{"compound": "amorphous SiCN:H dielectric whose H atomic fraction is 39% (represented by Si36N22C28H54)", "system": "reaction Si-N + H2 → Si-H + H-N of one molecule with one Si-N bond, single typical site: bond length 1.73 Å, Si under attack with 2 N and 2 C neighbors, departing N with 1 H and 2 Si neighbors at 121° and 123° to the bond", "method": "PBE0-D3(BJ) on r²SCAN+rVV10 geometries", "remark": "the glass is a bond-switching model", "theoretical band gap at Γ of the host cell before the molecule is added [eV]": 5.67, "theoretical Γ–Γ gap of the periodic cell at the reactant-complex geometry [eV]": 5.67, "theoretical gamma-point energy gap of the simulation cell at the TS geometry [eV]": 5.64, "theoretical supercell band gap at Γ in the product state [eV]": 5.69}
{"compound": "amorphous SiCN:H dielectric whose H atomic fraction is 21% (represented by Si46N32C26H28)", "system": "reaction Si-H + H2O → Si-OH + H2 of one molecule with one Si-H bond, at one 1.49 Å bond picked for a low transition state and for a low product, with the attacked Si bonded to 1 H and 3 N, and the leaving H to 1 Si", "method": "PBE0-D3(BJ) on r²SCAN+rVV10 geometries", "remark": "the glass is a bond-switching model; this glass's gap and easiest reactions may be those of defects", "theoretical band gap at Γ of the host cell before the molecule is added [eV]": 3.19, "theoretical Γ–Γ gap of the periodic cell at the reactant-complex geometry [eV]": 3.21, "theoretical gamma-point energy gap of the simulation cell at the TS geometry [eV]": 3.15, "theoretical supercell band gap at Γ in the product state [eV]": 3.19}
{"compound": "Si27C18O45H54 model of organosilicate glass (SiCOH) with a methyl-to-silicon ratio of 2:3", "system": "reaction Si-CH3 + HBr → Si-Br + CH4 of one molecule with one Si-CH3 bond, scission of one 1.83 Å bond chosen for its low-lying transition state, with 3 O and 1 C around the attacked silicon and 3 H and 1 Si around the leaving carbon, whose other bonds lie 110°, 110° and 113° from it", "method": "PBE0-D3(BJ) on r²SCAN+rVV10 geometries", "remark": "the glass is a bond-switching model", "theoretical band gap at Γ of the host cell before the molecule is added [eV]": 7.91, "theoretical Γ–Γ gap of the periodic cell at the reactant-complex geometry [eV]": 7.65, "theoretical gamma-point energy gap of the simulation cell at the TS geometry [eV]": 5.76, "theoretical supercell band gap at Γ in the product state [eV]": 7.55}
{"compound": "AlN (amorphous)", "system": "reaction Al-N + H2O → Al-OH + H-N of one molecule with one Al-N bond, a single bond of length 1.86 Å selected for low TS energy, target Al bound to 4 N, departing N bound to 4 Al at 86°, 107° and 162° from the bond", "method": "r²SCAN+rVV10", "remark": "a learned potential made the glass; the molecule falls apart with no barrier; the attacked bond doesn't fully break", "theoretical supercell band gap at Γ in the product state [eV]": 2.79}
{"compound": "hydrogenated amorphous silicon-carbon alloy (a-SiC:H) with 42 at.% H (model composition Si40C44H60)", "system": "reaction Si-C + NH3 → Si-NH2 + H-C of one molecule with one Si-C bond, for cleavage of one typical Si–C bond of length 1.88 Å, Si center bound to 4 C, departing C bound to 2 H and 2 Si, angles at C of 107°, 108° and 111° to the bond", "method": "PBE0-D3(BJ) on r²SCAN+rVV10 geometries", "remark": "the glass is a bond-switching model", "theoretical band gap at Γ of the host cell before the molecule is added [eV]": 4.32, "theoretical Γ–Γ gap of the periodic cell at the reactant-complex geometry [eV]": 4.33, "theoretical gamma-point energy gap of the simulation cell at the TS geometry [eV]": 3.30, "theoretical supercell band gap at Γ in the product state [eV]": 4.38}
{"compound": "amorphous SiBCN with 8 at.% H (Si28B24N54C8H10 model)", "system": "reaction Si-N + NH3 → Si-NH2 + H-N of one molecule with one Si-N bond, at one Si–N bond (1.71 Å) chosen for its low-lying transition state, where the attacked Si has 2 N and 1 C neighbors and the leaving N has 3 Si, at 112° and 114° to the bond", "method": "PBE0-D3(BJ) on r²SCAN+rVV10 geometries", "remark": "the glass is a bond-switching model; this glass's gap and easiest reactions may be those of defects", "theoretical band gap at Γ of the host cell before the molecule is added [eV]": 4.09, "theoretical Γ–Γ gap of the periodic cell at the reactant-complex geometry [eV]": 4.01}
{"compound": "amorphous SiO2 with one OH group to six Si (modelled as Si36O75H6)", "system": "reaction Si-OH + H2O → Si-OH + H2O of one molecule with one Si-OH bond, at one 1.62 Å bond picked for a low transition state, with the attacked Si bonded to 4 O, and the leaving O to 1 H and 1 Si at an angle of 114° to the bond", "method": "PBE0-D3(BJ) on r²SCAN+rVV10 geometries", "remark": "the glass is a bond-switching model", "theoretical band gap at Γ of the host cell before the molecule is added [eV]": 8.18, "theoretical Γ–Γ gap of the periodic cell at the reactant-complex geometry [eV]": 7.97, "theoretical supercell band gap at Γ in the product state [eV]": 8.28}
{"compound": "amorphous Si2N2O", "system": "reaction Si-N + HF → Si-F + H-N of one molecule with one Si-N bond, at one 1.75 Å bond picked as typical, with the attacked Si bonded to 2 O and 2 N, and the leaving N to 3 Si at angles of 131° and 132° to the bond", "method": "PBE0-D3(BJ) on r²SCAN+rVV10 geometries", "remark": "a learned potential made the glass", "theoretical band gap at Γ of the host cell before the molecule is added [eV]": 5.91, "theoretical Γ–Γ gap of the periodic cell at the reactant-complex geometry [eV]": 5.85, "theoretical gamma-point energy gap of the simulation cell at the TS geometry [eV]": 5.84, "theoretical supercell band gap at Γ in the product state [eV]": 5.96}
{"compound": "organosilicate glass (SiCOH) with CH3/Si = 1/3 (Si30C10O55H30 model)", "system": "reaction Si-CH3 + HCl → Si-Cl + CH4 of one molecule with one Si-CH3 bond, for one representative 1.83 Å Si–C bond, attacked Si coordinated by 3 O and 1 C, leaving C by 3 H and 1 Si, at 110°, 110° and 112° to the breaking bond", "method": "PBE0-D3(BJ) on r²SCAN+rVV10 geometries", "remark": "the glass is a bond-switching model", "theoretical band gap at Γ of the host cell before the molecule is added [eV]": 8.00, "theoretical Γ–Γ gap of the periodic cell at the reactant-complex geometry [eV]": 7.85, "theoretical gamma-point energy gap of the simulation cell at the TS geometry [eV]": 6.54, "theoretical supercell band gap at Γ in the product state [eV]": 8.06}
{"compound": "HfSiO4 (amorphous)", "system": "reaction Si-O + H2O → Si-OH + H-O of one molecule with one Si-O bond, attack at the Si of one SiO4 unit, 1.68 Å bond picked for low final-state energy, leaving O shared by 2 Si with a bridging angle of 130°", "method": "PBE0-D3(BJ) on r²SCAN+rVV10 geometries", "remark": "a learned potential made the glass", "theoretical band gap at Γ of the host cell before the molecule is added [eV]": 6.72, "theoretical Γ–Γ gap of the periodic cell at the reactant-complex geometry [eV]": 6.79, "theoretical gamma-point energy gap of the simulation cell at the TS geometry [eV]": 6.36, "theoretical supercell band gap at Γ in the product state [eV]": 6.86}
{"compound": "borophosphosilicate glass with three B and two P to 14 Si (modelled as Si28B6P4O75)", "system": "reaction Si-O + H2O → Si-OH + H-O of one molecule with one Si-O bond, at one 1.64 Å bond picked as typical, with the attacked Si bonded to 4 O, and the leaving O to 2 Si at an angle of 128° to the bond", "method": "PBE0-D3(BJ) on r²SCAN+rVV10 geometries", "remark": "the glass is a bond-switching model", "theoretical band gap at Γ of the host cell before the molecule is added [eV]": 7.81, "theoretical Γ–Γ gap of the periodic cell at the reactant-complex geometry [eV]": 7.75, "theoretical supercell band gap at Γ in the product state [eV]": 7.72}
{"compound": "ZrSiO4 (amorphous)", "system": "reaction Si-O + H2O → Si-OH + H-O of one molecule with one Si-O bond, attack on Si with 4 O ligands, at one bond of length 1.64 Å selected for a low TS, leaving O attached to 1 Si and 2 Zr at 100° and 137° relative to the bond", "method": "PBE0-D3(BJ) on r²SCAN+rVV10 geometries", "remark": "a learned potential made the glass; the highest of 2 saddles; the attacked bond doesn't fully break", "theoretical gamma-point energy gap of the simulation cell at the TS geometry [eV]": 6.05}
{"compound": "fluorosilicate glass (SiOF) with 7% F (modelled as Si36F8O68)", "system": "reaction Si-F + H2O → Si-OH + HF of one molecule with one Si-F bond, at one 1.58 Å bond picked for a low transition state, with the attacked Si bonded to 1 F and 3 O, and the leaving F to 1 Si", "method": "PBE0-D3(BJ) on r²SCAN+rVV10 geometries", "remark": "the glass is a bond-switching model", "theoretical band gap at Γ of the host cell before the molecule is added [eV]": 8.45, "theoretical Γ–Γ gap of the periodic cell at the reactant-complex geometry [eV]": 8.06, "theoretical gamma-point energy gap of the simulation cell at the TS geometry [eV]": 8.43, "theoretical supercell band gap at Γ in the product state [eV]": 8.44}
{"compound": "H-free amorphous silicon oxycarbide with 9 at.% C (Si42C10O64 model)", "system": "reaction Si-C + H2 → Si-H + H-C of one molecule with one Si-C bond, at one 1.98 Å bond picked for a low transition state and for a low product, with the attacked Si bonded to 3 O and 1 C, and the leaving C to 4 Si at angles of 108°, 108° and 120° to the bond", "method": "PBE0-D3(BJ) on r²SCAN+rVV10 geometries", "remark": "the glass is a bond-switching model", "theoretical band gap at Γ of the host cell before the molecule is added [eV]": 6.71, "theoretical Γ–Γ gap of the periodic cell at the reactant-complex geometry [eV]": 6.74, "theoretical gamma-point energy gap of the simulation cell at the TS geometry [eV]": 5.22, "theoretical supercell band gap at Γ in the product state [eV]": 6.96}
{"compound": "P-doped silica glass (PSG, atomic P/Si = 1/8, Si32P4O74 supercell)", "system": "reaction P-O + NH3 → P-NH2 + H-O of one molecule with one P-O bond, at a single typical bond 1.57 Å long, where the attacked phosphorus has 4 P–O bonds and the leaving oxygen has 1 O–P and 1 O–Si bonds 134° apart", "method": "PBE0-D3(BJ) on r²SCAN+rVV10 geometries", "remark": "the glass is a bond-switching model", "theoretical band gap at Γ of the host cell before the molecule is added [eV]": 7.79, "theoretical Γ–Γ gap of the periodic cell at the reactant-complex geometry [eV]": 6.74, "theoretical supercell band gap at Γ in the product state [eV]": 7.47}
{"compound": "Y2Si2O7 (amorphous)", "system": "reaction Si-O + H2O → Si-OH + H-O of one molecule with one Si-O bond, for cleavage of one typical Si–O bond of length 1.66 Å, Si center bound to 4 O, departing O bound to 1 Si and 2 Y, angles at O of 99° and 126° to the bond", "method": "PBE0-D3(BJ) on r²SCAN+rVV10 geometries", "remark": "a learned potential made the glass; a higher saddle may lie on the way", "theoretical gamma-point energy gap of the simulation cell at the TS geometry [eV]": 6.68}